Simulation summary

According to r2SCAN + spin-orbit coupling, electron carriers in InTiSbO6 in #163 has a (S²σ/τ)_max at T = 300 K of 25 ×10¹⁰ W/(m K² s), a (S²σ/τ)_max at T = 600 K of 44 ×10¹⁰ W/(m K² s) and a (S²σ/τ)_max at T = 900 K of 46 ×10¹⁰ W/(m K² s).